DFT results

Task: estimate the DFT-r2SCAN result for the point defect O_N (site 5 of 7) in Hf3Zr3NbN7 (Cm, no. 8) (substituted fraction x = 1/21).
Answer: substitution energy E_sub -0.95 eV

Q: What does DFT-HSE06 give for the point defect Sb_Bi in RbInBiH (R3m, no. 160) (substituted fraction x = 1/8)?
A: The substitution energy E_sub is -0.26 eV.

Task: estimate the DFT-HSE06 result for Bi substituting for Sn in SnGeSi3 (R-3m) (1 in 6).
Answer: substitution energy E_sub 1.28 eV

Task: estimate the BEEF-vdW result for F substituting for O (6-fold site) in Cs2CaCd2O4 (C2/m) (1 in 12) (remark: doubtful: it includes the strain energy of another functional's geometry).
Answer: substitution energy E_sub -1.31 eV

Task: estimate the DFT-HSE06 result for S substituting for As (site 3 of 5) in In3Al3PAs5 (Pm) (1 in 10) (remark: doubtful: it includes the strain energy of another functional's geometry).
Answer: substitution energy E_sub 0.47 eV

Task: estimate the DFT-r2SCAN result for Sn substituting for Bi in Ga2SbBi (P-4m2) (1 in 8).
Answer: substitution energy E_sub 0.11 eV

Q: What does r2SCAN+SOC give for the point defect Se_P in MgPt5P (P4/mmm, no. 123) (substituted fraction x = 1/4) (remark: doubtful: it includes the strain energy of another functional's geometry)?
A: The substitution energy E_sub is 2.13 eV.

Task: estimate the DFT-r2SCAN result for I substituting for Se (site 3 of 4) in a sheet of PtSSe (1 in 12).
Answer: substitution energy E_sub 1.14 eV

Q: What does PBEsol+D3(BJ) give for the point defect As_S in NaLiH2S2 (C2, no. 5) (substituted fraction x = 1/8) (remark: doubtful: it includes the strain energy of another functional's geometry)?
A: The substitution energy E_sub is 3.20 eV.

Q: What does DFT-HSE06 give for the point defect H_O in cubic ReO3 (substituted fraction x = 1/24) (remark: doubtful: it includes the strain energy of another functional's geometry)?
A: The substitution energy E_sub is 2.91 eV.

Q: What does BEEF-vdW give for Cu substituting for Zn in CaZnSi (P63/mmc) (1 in 8)?
A: The substitution energy E_sub is 0.02 eV.

Task: estimate the DFT-r2SCAN result for Nb substituting for V in VP2O7 (P21) (1 in 4).
Answer: substitution energy E_sub -1.73 eV

Task: estimate the DFT-r2SCAN result for Cl substituting for S (2-fold site) in a sheet of Sn2S3 (1 in 18).
Answer: substitution energy E_sub -0.53 eV

Q: What does r2SCAN+rVV10 give for the point defect Ge_Sb (site 3 of 3) in Sb2Se (P-3m1, no. 164) (substituted fraction x = 1/24) (remark: doubtful: it includes the strain energy of another functional's geometry)?
A: The substitution energy E_sub is 0.43 eV.

Q: What does DFT-r2SCAN give for the point defect Re_Y in 2H-YCuO2 (substituted fraction x = 1/8) (remark: doubtful: it includes the strain energy of another functional's geometry)?
A: The substitution energy E_sub is 8.57 eV.

Task: estimate the MACE-MPA-0 (machine-learned potential) result for the point defect Li_Cu in Ti2FePt2CuAl2 (P-4m2, no. 115) (substituted fraction x = 1/4).
Answer: substitution energy E_sub -0.30 eV

Q: What does DFT-r2SCAN give for the point defect Bi_Sn (next to 3 Ag and 6 Lu) in LuAgSn (P31m, no. 157) (substituted fraction x = 1/9)?
A: The substitution energy E_sub is 0.50 eV.

Task: estimate the DFT-r2SCAN result for Si substituting for Zn in kesterite Cu2ZnGeS4 (I-4) (1 in 5).
Answer: substitution energy E_sub 2.99 eV

Q: What does DFT-r2SCAN give for the point defect H_O in matlockite-type EuOCl (substituted fraction x = 1/8)?
A: The substitution energy E_sub is 2.09 eV.

Q: What does SevenNet-0 (machine-learned potential) give for the point defect Co_Pt in PtPdCuSn (I-4m2, no. 119) (substituted fraction x = 1/8)?
A: The substitution energy E_sub is 1.05 eV.

Task: estimate the BEEF-vdW result for the point defect Pd_Ni in TiRh2Ni (P4/mmm, no. 123) (substituted fraction x = 1/8).
Answer: substitution energy E_sub 0.08 eV

Task: estimate the DFT-HSE06 result for the point defect Sn_In in Mg2Rh3In (P4/mmm, no. 123) (substituted fraction x = 1/4) (remark: doubtful: it includes the strain energy of another functional's geometry).
Answer: substitution energy E_sub -0.57 eV

Q: What does r2SCAN+D3(BJ)-ATM+SOC give for Sr substituting for La (next to 3 As and 3 Se) in La8As4PSe3 (R-3m) (1 in 16) (remark: doubtful: it includes the strain energy of another functional's geometry)?
A: The substitution energy E_sub is 0.29 eV.

Task: estimate the MACE-MPA-0 (machine-learned potential) result for the point defect As_Ge in Ta6AlGe (Pm-3, no. 200) (substituted fraction x = 1/4).
Answer: substitution energy E_sub 0.05 eV

Q: What does r2SCAN+SOC give for Al substituting for Si in IrPtSi4 (Fddd) (1 in 16) (remark: doubtful: it includes the strain energy of another functional's geometry)?
A: The substitution energy E_sub is -0.77 eV.

Q: What does rev-vdW-DF2 give for the point defect Si_Sb (next to 4 In) in In3Ga3As4Sb2 (Pmm2, no. 25) (substituted fraction x = 1/4) (remark: doubtful: it includes the strain energy of another functional's geometry)?
A: The substitution energy E_sub is 0.75 eV.

Task: estimate the DFT-PBEsol result for the point defect Si_Ga in LaGa (C2/c, no. 15) (substituted fraction x = 1/14).
Answer: substitution energy E_sub -0.47 eV

Task: estimate the DFT-r2SCAN result for the point defect In_Ca (11-fold site) in Ca3SiO (Imma, no. 74) (substituted fraction x = 1/18).
Answer: substitution energy E_sub 2.21 eV

Q: What does r2SCAN+D3(BJ) give for the point defect Na_Zn in chalcopyrite ZnSiP2 (substituted fraction x = 1/8)?
A: The substitution energy E_sub is 2.01 eV.

Task: estimate the r2SCAN+D3(BJ) result for the point defect Ag_As in CdAs2 (I4122, no. 98) (substituted fraction x = 1/16).
Answer: substitution energy E_sub 1.92 eV

Q: What does DFT-PBEsol give for Mn substituting for Sc (site 2 of 2) in Ba3Sc4O9 (R-3m) (1 in 12)?
A: The substitution energy E_sub is 4.92 eV.

Task: estimate the optPBE-vdW result for the point defect In_Zn (site 1 of 3) in HgZn2O3 (Fdd2, no. 43) (substituted fraction x = 1/8) (remark: doubtful: it includes the strain energy of another functional's geometry).
Answer: substitution energy E_sub -0.25 eV